| Compound | Space group | System | Method | Remark | Result |
|---|---|---|---|---|---|
| an isolated pair of neutral Ar and Co atoms | - | lowest electronic state found, positive if the Co end is positive | scalar-relativistic r2SCAN | - | dipole moment at a separation of 0.2 Å 1.23 D; dipole moment at a separation of 0.25 Å 0.95 D; dipole moment at a separation of 0.3 Å -4.46 D; dipole moment at a separation of 0.35 Å -3.33 D; dipole moment at a separation of 0.4 Å -3.22 D; dipole moment at a separation of 0.45 Å -3.10 D |
| amorphous InGaZnO4 | - | In atom (bonded to 5 O; 3.88 Å from the defect) at an O vacancy (charge 0; the missing O was bonded to 2 In and 1 Zn; nearest metals In at 1.7 Å, In at 2.0 Å, Zn at 2.6 Å, Ga at 3.4 Å and Ga at 3.7 Å) | r2SCAN | not checked against measurements; a learned potential made the glass; with the core hole its sign may differ | initial-state contribution to the In 1s binding energy shift from the average over In atoms in the defect-free film 0.16 eV; ΔE$_B$(In 1s, initial state) with respect to the same site in the defect-free cell 0.09 eV |
| the gas-phase ion-pair formation e⁻ + AlH(NH3) → Al(NH3)⁺ + H⁻ + e⁻ | - | - | CCSD(T)//ωB97X-D3(BJ) | not checked against measurements | 0 K thermochemical limit for the reaction 7.32 eV |
| α-cristobalite SiO$_2$(101) with 4.9 Q³ silanols/nm² | - | C atom (bonded to H, 2 C and Sc; C-C 1.42 to 1.43 Å, C-Sc 2.43 Å) of intact adsorbed ScCp3, surface concentration Γ = 0.61 nm⁻² | HSE06 ΔSCF on r2SCAN+rVV10 geometries | its lab check passed, but had no case like this; partly dissociated, with a bond stretched by over 18% | binding energy E$_b$ of the carbon 1s level with respect to the vacuum level of the surface without adsorbates (calibrated to one measured line) 288.47 eV |
| combined attack of HF and H$_3$O⁺ on B(OH)F–OSi(OH)$_3$ with B–O bond rupture in water (molecular model of borosilicate glass) | - | associative reaction path, 1 M etchant as a preformed complex, 3 added explicit waters | r2SCAN-D4/SMD//B3LYP-D4 | this method missed its lab check; no saddle was found, so a constrained structure stands in for it | Gibbs energy ΔG of the B–O bond-breaking transition state TS3 at 25 °C referenced to infinitely separated reactants 31.6 kJ/mol |
| gaseous ZrCpCl3⁺ | - | doublet, cation of: trichloro(cyclopentadienyl)zirconium | ωB97X-D3(BJ) | - | minimum center–ligand bond length r(Zr–C) 2.572 angstrom; max. central atom-ligand distance d(Zr-C) 2.645 angstrom; minimum center–ligand bond length r(Zr–Cl) 2.294 angstrom; max. central atom-ligand distance d(Zr-Cl) 2.299 angstrom; smallest ∠(Cl–Zr–Cl) 107 degrees; largest Cl–Zr–Cl bond angle 112 degrees |
| GeNi$_2$Sr | P6$_3$/mmc, hexagonal | at the r2SCAN equilibrium geometry | HSE06 + Boltzmann transport with a constant relaxation time | the same calculation in r2SCAN missed its lab check on Hall coefficients for a constant mean free path; so anisotropic that a polycrystal's value can lie far from the mean | ordinary R$_H$ at 295 K (H ∥ a, low-field limit, negative if electron-like) -1.05 ×10⁻¹⁰ m³/C; weak-field ordinary Hall constant at 295 K for a c-axis field (positive if hole-like) 1.07 ×10⁻¹⁰ m³/C; orientation-averaged normal Hall coefficient at 295 K (low field, negative for n-type conduction) -0.344 ×10⁻¹⁰ m³/C |
| electron attachment to an isolated SnH$_3$(NCO) molecule with dissociation into neutral SnH$_3$ and the NCO⁻ anion | - | - | CCSD(T)//ωB97X-D3(BJ) | not checked against measurements | 0 K thermochemical limit for the reaction 0.36 eV |
| Cu at the coincidence interface of Ir(111) with Ti-terminated TiN(111) | - | one solute atom per 1.02 nm², matched at 16:13 surface cells, rotated by 13.9°, TiN strained by 0.8% and 0.8% | r2SCAN | this method missed its lab check; an idealized interface, with no sites tried inside the TiN; the conductor would break within itself first | change in ideal work of separation per segregant atom, Rice-Wang thermodynamic model, segregant on the TiN fracture surface (negative if embrittling) 0.09 eV; ΔW$_{sep}$/A, solute on the TiN fracture surface 0.01 J/m2 |
| Pt(CH$_3$)* dissociation to Pt(CH$_2$)* + H* on Si-terminated PtSi(011) (cell axes ordered b < a < c) | - | - | harmonic transition-state theory on r2SCAN+rVV10//rev-vdW-DF2 | the same calculation in rev-vdW-DF2 missed its lab check on barriers; the barrier may be too low, as DFT didn't follow the whole path | log10 k$_f$(200 °C) in s⁻¹ 4.7; log10 k$_f$(300 °C) in s⁻¹ 6.0; log10 k$_f$(400 °C) in s⁻¹ 6.9; 300 °C reverse rate constant per site at unit coverages, log10(k/s⁻¹) 5.9 |
| AlSb | F-43m, cubic | gallium replacing aluminum at the intrinsic stacking fault on the (111) plane, 0 charge state, referenced to the corresponding site in the bulk | r2SCAN (VASP) | not checked against measurements | E$_{site}$ at d = 0.5 Å from the fault center (cation-face side, hexagonal layer) 0.009 eV; site energy at 3.1 Å from the fault center toward the anion face (hexagonal stacking) 0.004 eV; segregation energy in a cubic-stacked layer 4.0 Å from the fault centre towards the cation face 0.005 eV; segregation energy in a cubic-stacked layer 11.2 Å from the fault centre towards the cation face 0.000 eV |
| loss of H⁻ from BHFCl on gas-phase electron attachment to leave neutral BFCl | - | - | CCSD(T)//ωB97X-D3(BJ) | not checked against measurements | 0 K thermochemical limit for the reaction 3.81 eV |
| CH$_3$C* on Mo(111) | - | 1.2 nm² surface supercell | rev-vdW-DF2 | at best metastable in rev-vdW-DF2 | adsorbate formation energy averaged over the layer, 10.0 nm⁻², with chemical potentials set by CH$_4$(g) and H$_2$(g) 1.67 eV; adsorbate formation energy averaged over the layer, 10.8 nm⁻², with chemical potentials set by CH$_4$(g) and H$_2$(g) 1.84 eV |
| fivefold site of ScF$_3$(100) | - | top Sc atom (originally bonded to 5 F) carrying 3 Me2amd (the surface has 3 F fewer; Me2amd = N,N'-dimethylacetamidinate), surface unit cell of 1.62 nm² | r2SCAN+rVV10 | a state may be metastable; includes a rearrangement of the surface | Bader charge of the Sc atom 2.06 e; summed ligand Bader charge -1.68 e; outward displacement Δz of the scandium atom 1.79 angstrom; shortest bond length between the Sc atom and the surface 2.12 angstrom; number of remaining Sc–surface bonds 2 |
| the aqueous oxidation of the Si-H bond of Si(GeH3)(SiH3)(OH)-H (a cluster model of SiGe) by H2O2 | - | 3 further explicit waters, etchant at 1 mol/L, multistep oxidation | ωB97M-V/SMD//B3LYP-D4 | this method missed its lab check | relative Gibbs energy of the pre-reactive complex (25 °C, separated reactants as zero) 22.3 kJ/mol; free energy ΔG of the reaction intermediate referenced to infinitely separated reactants (adduct, 25 °C) 76.8 kJ/mol; Gibbs free energy of TS2 (H–O formation, Si–H and O–O cleavage, H transfer) relative to the separated reactants at 25 °C 126.7 kJ/mol; free energy of the product complex with respect to the isolated reactants at 25 °C -420.4 kJ/mol |
| β-Ga$_2$O$_3$ | - | interstitial hydrogen adjacent to a beryllium substitutional on gallium, charge 0, at a 4-fold site of Ga, Cs symmetry, local vibrational mode: the highest of 3, mainly a stretch of O-H | HSE06 at r2SCAN's lattice | - | ν$_{harm}$ 3750 cm⁻¹ |